DFT results

Calculations on a neutral As antisite on the Ga site ($\mathrm{As_{Ga}}$) (site 3 of 3) in triclinic ordered Ga$_{0.5}$Al$_{0.5}$As (No. 1) (24-atom cell, from the pure elements) with PET-OMAD-S (machine-learned potential) yield a formation energy of 1.85 eV.
Calculations on the (100) surface plane of tetragonal Ga$_{3}$PAs$_{2}$ (No. 119) (5.9 Å film) with DFT (PBEsol) yield an ionization potential of 5.08 eV.
Calculations on tetragonal CdSiBi$_{2}$ (No. 122) with r2SCAN meta-GGA yield a formation energy of 0.20 eV per atom.
Calculations on monoclinic AlGa$_{3}$In$_{2}$P$_{6}$ (No. 8) with DFT (PBEsol) yield a volume of 21.8 Å³ per atom.